| formula | space group | case | theory | remark | result |
|---|---|---|---|---|---|
| GaNb<sub>4</sub>C<sub>2</sub>P | P-6m2 | - | PBEsol+DMFT | - | maximum PM-phase persistent d-shell moment 0.079 Bohr magnetons; max. instantaneous d moment 1.693 Bohr magnetons; quasiparticle mass enhancement 1.067 |
| MoZrSe<sub>2</sub>Te<sub>2</sub> | P2/m | - | PBEsol+DMFT | - | maximum PM-phase persistent d-shell moment 0.709 Bohr magnetons; max. instantaneous d moment 1.968 Bohr magnetons; quasiparticle mass enhancement 1.487 |
| ordered W<sub>2.5</sub>Mo<sub>0.5</sub>Al | P-4m2 | - | PBEsol+DMFT | - | maximum PM-phase persistent d-shell moment 0.026 Bohr magnetons; max. instantaneous d moment 1.730 Bohr magnetons; quasiparticle mass enhancement 1.017 |
| InAuPd<sub>4</sub> | C2/m | at 9 GPa | PBEsol+DMFT | - | maximum PM-phase persistent d-shell moment 0.018 Bohr magnetons; max. instantaneous d moment 0.659 Bohr magnetons; quasiparticle mass enhancement 1.040 |
| AlCo<sub>2</sub>FeC | P4/mmm | under biaxial strain of -1% in the (100) plane | PBEsol+DMFT | - | maximum PM-phase persistent d-shell moment 0.604 Bohr magnetons; max. instantaneous d moment 1.805 Bohr magnetons; quasiparticle mass enhancement 1.843 |
| InPdTi | Cmcm | in the unit cell of HfPdIn | PBEsol+DMFT | - | maximum PM-phase persistent d-shell moment 0.501 Bohr magnetons; max. instantaneous d moment 1.705 Bohr magnetons; quasiparticle mass enhancement 1.496 |
| Fe<sub>2</sub>AgIO<sub>6</sub> | R3 | - | PBEsol+DMFT | - | maximum PM-phase persistent d-shell moment 4.702 Bohr magnetons; max. instantaneous d moment 4.730 Bohr magnetons |
| Ga<sub>2</sub>Fe<sub>2</sub>YC | P4/mmm | - | PBEsol+DMFT | - | maximum PM-phase persistent d-shell moment 0.431 Bohr magnetons; max. instantaneous d moment 1.785 Bohr magnetons; quasiparticle mass enhancement 1.416 |
| Ba2CoAgC | P4/mmm | at 3 GPa | PBEsol+DMFT | - | maximum PM-phase persistent d-shell moment 0.553 Bohr magnetons; max. instantaneous d moment 1.459 Bohr magnetons; quasiparticle mass enhancement 1.540 |
| ordered Hf<sub>0.75</sub>Ti<sub>0.25</sub>C | Pmmm | - | PBEsol+DMFT | - | maximum PM-phase persistent d-shell moment 0.000 Bohr magnetons; max. instantaneous d moment 1.472 Bohr magnetons; quasiparticle mass enhancement 1.013 |
| Nb<sub>2</sub>TaB<sub>6</sub> | R-3m | - | PBEsol+DMFT | - | maximum PM-phase persistent d-shell moment 0.037 Bohr magnetons; max. instantaneous d moment 1.677 Bohr magnetons; quasiparticle mass enhancement 1.044 |
| In<sub>3</sub>Co<sub>2</sub>Ta<sub>3</sub> | P-62m | - | PBEsol+DMFT | - | maximum PM-phase persistent d-shell moment 0.500 Bohr magnetons; max. instantaneous d moment 1.496 Bohr magnetons; quasiparticle mass enhancement 1.599 |
| AlCo<sub>3</sub>Mn<sub>2</sub> | Cmmm | - | PBEsol+DMFT | - | maximum PM-phase persistent d-shell moment 3.233 Bohr magnetons; max. instantaneous d moment 3.459 Bohr magnetons |
| CoCu<sub>7</sub> | Fm-3m | - | PBEsol+DMFT | not the ground state | maximum PM-phase persistent d-shell moment 1.240 Bohr magnetons; max. instantaneous d moment 1.686 Bohr magnetons; quasiparticle mass enhancement 3.446 |
| AgRh<sub>2</sub>Y<sub>3</sub> | P4/mmm | under biaxial strain of -1.5% in the (001) plane | PBEsol+DMFT | - | maximum PM-phase persistent d-shell moment 0.057 Bohr magnetons; max. instantaneous d moment 1.195 Bohr magnetons; quasiparticle mass enhancement 1.055 |
| PdFe<sub>4</sub>Zr | F-43m | - | PBEsol+DMFT | - | maximum PM-phase persistent d-shell moment 1.624 Bohr magnetons; max. instantaneous d moment 2.296 Bohr magnetons; quasiparticle mass enhancement 3.712 |
| MgY2Co2 | Immm | at 1.5 GPa | PBEsol+DMFT | - | maximum PM-phase persistent d-shell moment 0.162 Bohr magnetons; max. instantaneous d moment 1.425 Bohr magnetons; quasiparticle mass enhancement 1.271 |
| CoNiAgIr | Pmm2 | +1% uniaxial strain along [010] | PBEsol+DMFT | - | maximum PM-phase persistent d-shell moment 1.249 Bohr magnetons; max. instantaneous d moment 1.784 Bohr magnetons; quasiparticle mass enhancement 2.705 |
| Mo<sub>5</sub>Nb<sub>3</sub> | Im-3m | - | PBEsol+DMFT | - | maximum PM-phase persistent d-shell moment 0.061 Bohr magnetons; max. instantaneous d moment 1.764 Bohr magnetons; quasiparticle mass enhancement 1.095 |
| 3R-MoSe<sub>2</sub> | - | uniaxially strained by -3% along [11-20] | PBEsol+DMFT | - | maximum PM-phase persistent d-shell moment 0.040 Bohr magnetons; max. instantaneous d moment 1.745 Bohr magnetons |
| Cu2Br3Cl | Pm | - | PBEsol+DMFT | doubtful: the run may have ended in a false, metastable or unconverged electronic or spin state | maximum PM-phase persistent d-shell moment 0.032 Bohr magnetons; max. instantaneous d moment 0.368 Bohr magnetons; quasiparticle mass enhancement 1.005 |
| ZrHfFe<sub>2</sub>Mn<sub>2</sub>Si<sub>4</sub> | C222 | +3.6% shear, axes [010] and [001] | PBEsol+DMFT | - | maximum PM-phase persistent d-shell moment 2.524 Bohr magnetons; max. instantaneous d moment 2.915 Bohr magnetons |
| α′-FeCo | - | under biaxial strain of +2.4% in the (110) plane | PBEsol+DMFT | - | maximum PM-phase persistent d-shell moment 2.464 Bohr magnetons; max. instantaneous d moment 2.713 Bohr magnetons |
| MnC4 | Pnnm | fixed MnB4 cell | PBEsol+DMFT | - | maximum PM-phase persistent d-shell moment 1.138 Bohr magnetons; max. instantaneous d moment 2.079 Bohr magnetons; quasiparticle mass enhancement 3.054 |